Simulation summary

SiO₂/Al₀.₂₅Ga₀.₇₅N (polar faces), N dangling bond (backed by three Ga) with added H (charge +1; spin moment 1 μB; 0.4 Å into the Al0.25Ga0.75N from the interface at the N face (000-1) of Al0.25Ga0.75N; nearest its centre are H at 0.5 Å, N at 0.5 Å and Ga at 2.1 Å) in a stack | PBEsol on HSE06 geometries (remark: atoms' shifts narrowly missed their lab check; one small model of the interface; its carriers may lie in a trap of the stack's own) | initial-state contribution to the defect-induced N 1s binding-energy shift of an atom 0.5 Å from the defect's center 0.58 eV | mean initial-state Ga 2p core-electron binding energy shift (ΔCEBE) induced by the defect on 2 atoms lying 2.1 Å from its centre, the lower in value of 2 classes at that radius 0.46 eV | initial-state ΔBE(Ga 2p) due to the defect (single atom, higher ΔBE of 2 site types 2.1 Å from defect center) 0.52 eV | initial-state contribution to the defect-induced O 1s binding-energy shift of an atom 2.5 Å from the defect's center 0.73 eV | initial-state contribution to the defect-induced O 1s binding-energy shift of an atom 2.6 Å from the defect's center 1.60 eV | initial-state contribution to the defect-induced O 1s binding-energy shift of an atom 2.7 Å from the defect's center 1.71 eV